ScSbSe (P4/nmm) / the bands' velocities (r2SCAN, with PBEsol's spin-orbit correction) / r²SCAN intraband plasma frequency with spin-orbit coupling correction, if any 4.97 eV
Ca$_2$Pd$_2$Pt$_2$P$_3$ (I-4m2) / the bands' velocities (r2SCAN, with PBEsol's spin-orbit correction) / r²SCAN intraband plasma frequency with spin-orbit coupling correction, if any 3.24 eV
BaPt3Zn2 (Cmcm) / the bands' velocities (r2SCAN, with PBEsol's spin-orbit correction) / r²SCAN intraband plasma frequency with spin-orbit coupling correction, if any 2.50 eV
Hf$_2$BeB$_3$ (Fmmm) / the bands' velocities (r2SCAN, with PBEsol's spin-orbit correction) / r²SCAN intraband plasma frequency with spin-orbit coupling correction, if any 4.67 eV
ordered Hf$_{0.4}$Zr$_{0.6}$B$_2$ (P6/mmm), spin-orbit: if heavy / the bands' velocities (r2SCAN, with PBEsol's spin-orbit correction) / r²SCAN intraband plasma frequency with spin-orbit coupling correction, if any 4.51 eV
Ta$_2$WMo$_3$N$_2$ (P4mm), spin-orbit: if heavy / the bands' velocities (r2SCAN, with PBEsol's spin-orbit correction) / r²SCAN intraband plasma frequency with spin-orbit coupling correction, if any 4.61 eV
MAX-phase Hf$_2$SnN, spin-orbit: if heavy / the bands' velocities (r2SCAN, with PBEsol's spin-orbit correction) / r²SCAN intraband plasma frequency with spin-orbit coupling correction, if any 5.54 eV
orthorhombic tungsten hemicarbide / the bands' velocities (r2SCAN, with PBEsol's spin-orbit correction) / r²SCAN intraband plasma frequency with spin-orbit coupling correction, if any 4.34 eV
Y$_3$Bi$_2$Te (Immm) / the bands' velocities (r2SCAN, with PBEsol's spin-orbit correction) / r²SCAN intraband plasma frequency with spin-orbit coupling correction, if any 3.69 eV
Y$_4$Sb$_3$Te$_5$ (Pmm2) / the bands' velocities (r2SCAN, with PBEsol's spin-orbit correction) / r²SCAN intraband plasma frequency with spin-orbit coupling correction, if any 4.44 eV
Hf4CN3 (Pm-3m), spin-orbit: if heavy / the bands' velocities (r2SCAN, with PBEsol's spin-orbit correction) / r²SCAN intraband plasma frequency with spin-orbit coupling correction, if any 7.48 eV
Al₆LuY (P4/mmm), spin-orbit: if heavy / the bands' velocities (r2SCAN, with PBEsol's spin-orbit correction) / r²SCAN intraband plasma frequency with spin-orbit coupling correction, if any 5.97 eV
BiIn3Te2 (I4/mmm) / the bands' velocities (r2SCAN, with PBEsol's spin-orbit correction) / r²SCAN intraband plasma frequency with spin-orbit coupling correction, if any 5.28 eV
Ac2MgCd3Al4 (P-4m2), spin-orbit: if heavy / the bands' velocities (r2SCAN, with PBEsol's spin-orbit correction) / r²SCAN intraband plasma frequency with spin-orbit coupling correction, if any 4.12 eV
Pt$_3$TeSe$_2$ (P-3m1), spin-orbit: if heavy / the bands' velocities (r2SCAN, with PBEsol's spin-orbit correction) / r²SCAN intraband plasma frequency with spin-orbit coupling correction, if any 4.66 eV
moncheite (platinum ditelluride) / the bands' velocities (r2SCAN, with PBEsol's spin-orbit correction) / r²SCAN intraband plasma frequency with spin-orbit coupling correction, if any 3.39 eV